Calculated properties

C40 TiSi2, (11-20)-oriented surface, film thickness 6.2 Å by PBEsol => density of states within about 0.2 eV of the Fermi level 0.709 states/eV per atom
hexagonal TaAs [P6_3/mmc], (10-10)-oriented surface, film thickness 8.7 Å by HSE06 => density of states within about 0.2 eV of the Fermi level 0.488 states/eV per atom
tetragonal Mg4AlSn [P4/mmm], (101)-oriented surface, film thickness 11.6 Å by MS-B86bl (remark: doubtful) => density of states within about 0.2 eV of the Fermi level 0.444 states/eV per atom
Hf2NbGa, (110)-oriented film, approximately 7 Å thick, with Zn on the outermost Ga sites by PBEsol (remark: doubtful) => density of states within about 0.2 eV of the Fermi level 0.941 states/eV per atom
orthorhombic Ta2CN [Cmc2_1], (110)-oriented surface, film thickness 8.2 Å by r2SCAN+rVV10 => density of states within about 0.2 eV of the Fermi level 0.360 states/eV per atom
Si4C [I41/amd], (101) surface, 10.4 Å film by HSE06 => density of states within about 0.2 eV of the Fermi level 0.228 states/eV per atom
tetragonal Ti4MoCo3 [P4/mmm], (110)-oriented surface, film thickness 8.5 Å by vdW-DF-C09 => density of states within about 0.2 eV of the Fermi level 0.849 states/eV per atom
rhombohedral CaCu2Si [R-3m], (11-20)-oriented surface, film thickness 6.1 Å by LDA => density of states within about 0.2 eV of the Fermi level 0.462 states/eV per atom
orthorhombic Zr3SiN [Cmcm], (100)-oriented surface, film thickness 3.4 Å by MGGAC => density of states within about 0.2 eV of the Fermi level 0.751 states/eV per atom
Ir4Co, (0001)-oriented film, ~11 Å slab cut parallel to {111} of the cubic parent structure, with Ru occupying the outermost Ir sites by LDA => density of states within about 0.2 eV of the Fermi level 1.410 states/eV per atom, spin polarisation near the Fermi level -2.44 %, largest spin moment on one atom 1.230 μB
orthorhombic TlNiO3 [Pnma], (100)-oriented surface, film thickness 5.3 Å by PBEsol => density of states within about 0.2 eV of the Fermi level 0.451 states/eV per atom, spin polarisation near the Fermi level 42.46 %, largest spin moment on one atom 0.552 μB
tetragonal PdZnIn4 [P4/mmm] by HSE06 => density of states within about 0.2 eV of the Fermi level 0.310 states/eV per atom
monoclinic Au2Ag8In [C2/m], (100)-oriented surface, film thickness 14.2 Å by PBEsol => density of states within about 0.2 eV of the Fermi level 0.277 states/eV per atom
orthorhombic TiPt2 [Immm] by vdW-DF-cx => density of states within about 0.2 eV of the Fermi level 0.648 states/eV per atom, mean Fermi velocity 4.149 10⁵ m/s
tetragonal Ba3Mg4La [P4/mmm], (110)-oriented surface, film thickness 11.7 Å by r²SCAN => density of states within about 0.2 eV of the Fermi level 1.102 states/eV per atom
tetragonal SrMg3La2 [P4/mmm], (101)-oriented surface, film thickness 15.1 Å by PBEsol => density of states within about 0.2 eV of the Fermi level 1.109 states/eV per atom